Computed values

bare C54-TiSi2(001) surface relative to amorphous HfO2 (OH density 6.7 nm⁻²), initial uptake of tetrakis(dimethylamido)hafnium after the inhibitor acetylacetone (enol) (100 Pa; a layer with a one-molecule gap in each cell wherever it stays), precursor gas at 10 Pa
functional: transition-state theory on rev-vdW-DF2//r²SCAN+rVV10 (no better than guessing on published processes)
remark: this method missed its lab check on sticking probabilities; first steps on ideal surfaces, not a film's selectivity; one patch of a glass that a learned potential made; the limits are for a further step that takes 1 s or no time; the slab has a lower form; this approach missed its lab check on selectivity; uptake on HfO2 is rough; uptake on TiSi2(001) may be too low
lower limit of log10 of the uptake rate on TiSi2(001) over that on HfO2 (150 °C): 10.9
upper limit of log10 of the uptake rate on TiSi2(001) over that on HfO2 (150 °C): 20.4